Calculated properties

Crystal, Space group, Functional, Real part ε1 of the complex permittivity for 633 nm light, Imaginary part of the relative permittivity at 633 nm
ScPdCuZn, F-43m, r2SCAN meta-GGA, -7.2, 3.7
Cu2CoO4, Fd-3m, r²SCAN+U, 8.6, 16
LaHfNi2Al4, Amm2, r2SCAN meta-GGA, -0.85, 24
Ti4InC3, P63/mmc, r2SCAN meta-GGA, 4.8, 23
Sr2NiAs2, C2/m, r2SCAN meta-GGA, 4.2, 12
Rh7Bi, Fm-3m, r2SCAN meta-GGA, -20, 34
AgBi2F11, Ibam, r2SCAN meta-GGA, 3.1, 2.7
Sr6Au5Bi, Cmmm, r2SCAN meta-GGA, -5.8, 12